Calculated properties

r2SCAN with HSE06 band edges predicts that interstitial H in A-type Y2O3 (P-3m1) has a (+/-) level relative to the valence band maximum of 3.38 eV and a (+/-) level's depth below the conduction band minimum of 2.36 eV.